| Formula | Symmetry | Case | Method | Remark | Result |
|---|---|---|---|---|---|
| Ti2SiGe | C2/m | (100)-oriented surface, d_slab = 8.7 Å | DFT-r2SCAN | doubtful: it includes the strain energy of another functional's geometry | surface energy 1.04 J/m² |
| Sn2S3Se | P3m1 | substitutional arsenic on the selenium site (AsSe), 1 out of 4 | PBEsol+D3(BJ) | - | calculated widest gap near the Fermi level 0.240 eV; calculated gap between filled and empty levels 0.000 eV |
| Ga2Al3As4Sb | R3m | (11-20)-oriented surface, d_slab = 8.2 Å | DFT-PBEsol | - | calculated band gap 0.84 eV |
| barium disulfide (BaS2) | Cmcm | (001)-oriented surface, d_slab = 15.0 Å | RPBE | - | electron affinity 2.76 eV |